amorphous InGaZnO4, O atom (bonded to 1 In, 1 Ga and 1 Zn; 2.80 Å from the defect) at an O vacancy holding one H (charge -1; as H on metal; the missing O was bonded to 1 In, 1 Ga and 1 Zn; nearest metals In at 1.5 Å, Ga at 1.6 Å, Ga at 2.6 Å, Ga at 3.5 Å and Ga at 3.6 Å) by DFT-r2SCAN (remark: not checked against measurements; a learned potential made the glass; the structure isn't a minimum in HSE06; metals trap two of the electrons, and in HSE06 such forms are almost never as stable as charge +1; without the cell's charged background, about 0.2 eV higher per unit of positive charge; with the core hole its sign may differ) → initial-state O 1s core-level binding energy shift relative to the O average in the defect-free film -0.45 eV, initial-state O 1s core-level binding energy shift relative to the same atom in the defect-free structure -0.17 eV
a-InGaZnO (In:Ga:Zn = 2:1:1), O atom (bonded to 2 In and 1 Ga; 3.50 Å from the defect) at an O vacancy (charge 0; the missing O was bonded to 3 In and 1 Zn; nearest metals Zn at 1.7 Å, In at 1.8 Å, In at 2.2 Å, In at 2.6 Å and Zn at 3.5 Å) by DFT-r2SCAN (remark: not checked against measurements; a learned potential made the glass; with the core hole its sign may differ) → initial-state O 1s core-level binding energy shift relative to the O average in the defect-free film -0.35 eV, initial-state O 1s core-level binding energy shift relative to the same atom in the defect-free structure -0.15 eV
amorphous In-Ga-Zn oxide (In:Ga:Zn = 2:3:1), O vacancy holding one H (charge -1; with two electrons trapped on metals) by DFT-r2SCAN (remark: not checked against measurements; a learned potential made the glass; without the cell's charged background, about 0.2 eV higher per unit of positive charge; with the core hole its sign may differ; most sites may ionize in a larger cell; some sites include a lasting rearrangement of the glass; most sites are probably less stable than at charge +1) → initial-state O 1s ⟨E<sub>B</sub>(with defect) − E<sub>B</sub>(without defect)⟩ over the same O atoms within 4 Å of the defect (average of 6 sites) -0.02 eV, defect-induced change in the average initial-state 1s binding energy of the same oxygen atoms within 4 Å of the defect (minimum across 6 sites) -0.17 eV, O 1s core-level shift ΔE<sub>B</sub> in the initial-state approximation, averaged over all O within 4 Å of the defect and referenced to those atoms without the defect (highest value among 6 sites) 0.12 eV
a-InGaZnO (In:Ga:Zn = 5:1:3), O atom (bonded to 4 In; 3.65 Å from the defect) at an O vacancy (charge +2; the missing O was bonded to 4 In; nearest metals In at 2.2 Å, In at 2.4 Å, In at 2.4 Å, In at 2.4 Å and Zn at 3.6 Å) by DFT-r2SCAN (remark: not checked against measurements; a learned potential made the glass; without the cell's charged background, about 0.2 eV higher per unit of positive charge; with the core hole its sign may differ) → initial-state O 1s core-level binding energy shift relative to the O average in the defect-free film 0.05 eV, initial-state O 1s core-level binding energy shift relative to the same atom in the defect-free structure -0.03 eV
amorphous In-Ga oxide (In:Ga = 3:1), O atom (bonded to 4 In; 3.94 Å from the defect) at interstitial H (charge -1; as a hydroxyl; nearest metals In at 2.4 Å, In at 2.5 Å, In at 2.6 Å, Ga at 2.9 Å and In at 2.9 Å) by DFT-r2SCAN (remark: not checked against measurements; a learned potential made the glass; it may ionize in a larger cell; metals trap two of the electrons, and in HSE06 such forms are almost never as stable as charge +1; without the cell's charged background, about 0.2 eV higher per unit of positive charge; with the core hole its sign may differ) → initial-state O 1s core-level binding energy shift relative to the O average in the defect-free film 0.17 eV, initial-state O 1s core-level binding energy shift relative to the same atom in the defect-free structure 0.32 eV
amorphous In-Ga-Zn oxide (In:Ga:Zn = 3:1:2), O atom (neighbours Zn at 1.99 Å (which has 4 O), In at 2.14 Å (5 O), In at 2.30 Å (5 O), In at 2.39 Å (4 O); 2.97 Å from the defect) at an O vacancy (charge 0; the missing O was bonded to 3 In and 1 Zn; nearest metals Zn at 1.5 Å, In at 2.0 Å, In at 2.4 Å, In at 2.7 Å and In at 3.4 Å) by DFT-r2SCAN (remark: not checked against measurements; a learned potential made the glass; includes a lasting rearrangement of the glass; with the core hole its sign may differ) → initial-state O 1s core-level binding energy shift relative to the O average in the defect-free film -0.14 eV, initial-state O 1s core-level binding energy shift relative to the same atom in the defect-free structure 0.42 eV
a-InGaZnO (In:Ga:Zn = 1:2:1), O atom (bonded to 1 In, 1 Ga and 1 Zn; 2.76 Å from the defect) at an O vacancy holding two H (charge +2; as one H on metal and a hydroxyl; the missing O was bonded to 2 In, 1 Ga and 1 Zn; nearest metals Zn at 2.0 Å, Ga at 2.1 Å, In at 2.5 Å, In at 2.9 Å and Ga at 3.2 Å) by DFT-r2SCAN (remark: not checked against measurements; a learned potential made the glass; without the cell's charged background, about 0.2 eV higher per unit of positive charge; with the core hole its sign may differ) → initial-state O 1s core-level binding energy shift relative to the O average in the defect-free film -0.56 eV, initial-state O 1s core-level binding energy shift relative to the same atom in the defect-free structure -0.17 eV
amorphous In-Ga oxide (In:Ga = 1:5), O atom (bonded to 1 In and 2 Ga; 3.10 Å from the defect) at an O vacancy holding one H (charge -1; as H on metal; the missing O was bonded to 1 In and 2 Ga; nearest metals Ga at 1.9 Å, In at 2.0 Å, Ga at 2.4 Å, Ga at 3.4 Å and Ga at 3.6 Å) by DFT-r2SCAN (remark: not checked against measurements; a learned potential made the glass; metals trap two of the electrons, and in HSE06 such forms are almost never as stable as charge +1; without the cell's charged background, about 0.2 eV higher per unit of positive charge; with the core hole its sign may differ) → initial-state O 1s core-level binding energy shift relative to the O average in the defect-free film -0.29 eV, initial-state O 1s core-level binding energy shift relative to the same atom in the defect-free structure -0.30 eV
a-InGaZnO (In:Ga:Zn = 3:1:1), O atom (bonded to 4 In; 3.52 Å from the defect) at interstitial H (charge -1; as a hydroxyl; nearest metals In at 2.7 Å, In at 2.7 Å, In at 3.0 Å, In at 3.3 Å and In at 3.5 Å) by DFT-r2SCAN (remark: not checked against measurements; a learned potential made the glass; it may ionize in a larger cell; metals trap two of the electrons, and in HSE06 such forms are almost never as stable as charge +1; without the cell's charged background, about 0.2 eV higher per unit of positive charge; with the core hole its sign may differ) → initial-state O 1s core-level binding energy shift relative to the O average in the defect-free film -0.17 eV, initial-state O 1s core-level binding energy shift relative to the same atom in the defect-free structure 0.09 eV
amorphous In-Ga-Zn oxide (In:Ga:Zn = 2:1:2), O atom (bonded to 1 In, 1 Ga and 2 Zn; 3.20 Å from the defect) at interstitial H (charge +1; as a hydroxyl; nearest metals In at 2.5 Å, Zn at 2.7 Å, In at 2.8 Å, Ga at 2.9 Å and In at 3.1 Å) by DFT-r2SCAN (remark: not checked against measurements; a learned potential made the glass; without the cell's charged background, about 0.2 eV higher per unit of positive charge; with the core hole its sign may differ) → initial-state O 1s core-level binding energy shift relative to the O average in the defect-free film 0.26 eV, initial-state O 1s core-level binding energy shift relative to the same atom in the defect-free structure 0.06 eV
a-InGaZnO (In:Ga:Zn = 1:1:2), O atom (bonded to 2 In, 1 Ga and 1 Zn; 3.39 Å from the defect) at an O vacancy holding one H (charge +1; as H on metal; the missing O was bonded to 2 In and 2 Zn; nearest metals Zn at 1.9 Å, In at 2.1 Å, In at 2.5 Å, Zn at 3.0 Å and Ga at 3.4 Å) by DFT-r2SCAN (remark: not checked against measurements; a learned potential made the glass; without the cell's charged background, about 0.2 eV higher per unit of positive charge; with the core hole its sign may differ) → initial-state O 1s core-level binding energy shift relative to the O average in the defect-free film 0.95 eV, initial-state O 1s core-level binding energy shift relative to the same atom in the defect-free structure 0.11 eV
amorphous InZnO_x (In/Zn = 1/3), O atom (bonded to 2 In and 2 Zn; 2.71 Å from the defect) at an O vacancy holding two H (charge 0; as two H on metals; the missing O was bonded to 2 In and 2 Zn; nearest metals Zn at 1.9 Å, Zn at 2.3 Å, In at 2.4 Å, In at 2.6 Å and Zn at 2.7 Å) by DFT-r2SCAN (remark: not checked against measurements; a learned potential made the glass; includes a lasting rearrangement of the glass; with the core hole its sign may differ) → initial-state O 1s core-level binding energy shift relative to the O average in the defect-free film -0.17 eV, initial-state O 1s core-level binding energy shift relative to the same atom in the defect-free structure 0.13 eV
a-InGaZnO (In:Ga:Zn = 10:1:1), O atom (bonded to 2 In and 1 Ga; 2.82 Å from the defect) at an O vacancy holding one H (charge +1; as H on metal; the missing O was bonded to 3 In; nearest metals In at 1.9 Å, In at 2.2 Å, In at 2.8 Å, In at 3.3 Å and In at 3.6 Å) by DFT-r2SCAN (remark: not checked against measurements; a learned potential made the glass; without the cell's charged background, about 0.2 eV higher per unit of positive charge; with the core hole its sign may differ) → initial-state O 1s core-level binding energy shift relative to the O average in the defect-free film 0.21 eV, initial-state O 1s core-level binding energy shift relative to the same atom in the defect-free structure 0.06 eV
a-InGaZnO (In:Ga:Zn = 4:2:3), O atom (bonded to 1 In, 1 Ga and 1 Zn; 3.57 Å from the defect) at an O vacancy (charge +2; the missing O was bonded to 1 In, 1 Ga and 1 Zn; nearest metals Zn at 2.2 Å, In at 2.2 Å, Ga at 2.3 Å, Zn at 3.3 Å and In at 3.4 Å) by DFT-r2SCAN (remark: not checked against measurements; a learned potential made the glass; without the cell's charged background, about 0.2 eV higher per unit of positive charge; with the core hole its sign may differ) → initial-state O 1s core-level binding energy shift relative to the O average in the defect-free film -0.14 eV, initial-state O 1s core-level binding energy shift relative to the same atom in the defect-free structure 0.07 eV
amorphous GaZnO_x (Ga/Zn = 5/1), O atom (bonded to 2 Ga and 1 Zn; 3.93 Å from the defect) at an O vacancy (charge 0; the missing O was bonded to 3 Ga; nearest metals Ga at 1.6 Å, Ga at 1.6 Å, Ga at 2.3 Å, Ga at 3.3 Å and Ga at 3.7 Å) by DFT-r2SCAN (remark: not checked against measurements; a learned potential made the glass; with the core hole its sign may differ) → initial-state O 1s core-level binding energy shift relative to the O average in the defect-free film 0.21 eV, initial-state O 1s core-level binding energy shift relative to the same atom in the defect-free structure 0.02 eV
amorphous GaZnO_x (Ga/Zn = 2/1), O atom (bonded to 3 Ga; 2.57 Å from the defect) at an O vacancy holding two H (charge +2; as one H on metal and a hydroxyl; the missing O was bonded to 3 Ga; nearest metals Ga at 1.6 Å, Ga at 2.0 Å, Ga at 2.7 Å, Ga at 3.4 Å and Ga at 3.4 Å) by DFT-r2SCAN (remark: not checked against measurements; a learned potential made the glass; includes a lasting rearrangement of the glass; without the cell's charged background, about 0.2 eV higher per unit of positive charge; with the core hole its sign may differ) → initial-state O 1s core-level binding energy shift relative to the O average in the defect-free film 0.53 eV, initial-state O 1s core-level binding energy shift relative to the same atom in the defect-free structure 0.25 eV